vdW-DF-cx predicts that Ca2SnSe2S2 (Pbam) has a mixing enthalpy with respect to Pbam Ca₂SnS₄ and Pbam Ca₂SnSe₄ of -24.05 meV/atom.